Calculations on monoclinic InGa₃Al₄N₂Sb₆ in #8 with r2SCAN meta-GGA yield a formation energy from the elements of -0.1 eV atom⁻¹.
With HSE06 hybrid DFT, we obtain for NaCu2VS4 in P-42m (remark: doubtful) a direction-averaged hole mass m_h (harmonic mean) of 0.758 m0.
Calculations on orthorhombic InAl₅P₆ in #21 with r2SCAN meta-GGA (remark: doubtful) yield a CBM effective mass of 0.34 m0.
With SG4, we obtain for monoclinic Cu₂ZnSnSe₂Te₂ in #5 (uniaxially strained by +1.5% along [001]) an electronic DOS in a window of about ±0.2 eV centered on the Fermi energy of 0.079 states/eV per atom.
Calculations on In2F3 in C2/m (+0.75% biaxial strain in the (001) plane) with HSE06+BSE yield a binding energy of the lowest Q = 0 exciton of 0.541 eV and an optical gap (lowest bright exciton) of 2.380 eV.
Calculations on Cs2KSbF6 in Fm-3m with r2SCAN meta-GGA yield a V/N of 21 Å³ per atom.
Calculations on trigonal BeSe in #164 with DFT-LDA yield an elastic tensor component C33 of 33.88 GPa, an elastic tensor component C44 of 5.55 GPa and a Poisson's ratio (Voigt–Reuss–Hill average) of 0.259.
With AM05, we obtain for Rb2SiH5F in I4mm a minimum optical phonon frequency ω_min at the Γ point (imaginary modes negative) of 78.11 cm⁻¹.